* AlI3 adsorbate on the Al termination of Al3Ti(110) with an existing CH3CH(CH3)O adlayer (3.6 CH3CH(CH3)O nm⁻²), in-plane cell area 1.4 nm²: rev-vdW-DF2 (remark: the layer rearranges into a higher form than its reference, and a lower one may exist; an adsorbed state may be short-lived; it may split as it lands) shortest Al–Ti bond length between adsorbate and surface 2.65 Å, shortest Al-Al bond length at the adsorbate/surface interface 2.93 Å, shortest I–Al bond length between adsorbate and surface 2.89 Å, maximum Al-I bond length within the adsorbate 2.85 Å